DFT results

Compound	Method	Remark	Shortest adsorbate-to-substrate Ti–Si bond distance [Å]	Minimum Ti-Ti bond length between adsorbate and surface [Å]	Shortest adsorbate-to-substrate C–Ti bond distance [Å]	r_max(Ti–C), adsorbate-internal bonds [Å]	max. C-C bond length (adsorbate) [Å]
TiCp2 adsorbed on Si/Ti-terminated Ti5Si3(0001)	rev-vdW-DF2	the program warned about an electronic state	2.50	2.70	2.22	2.60	1.54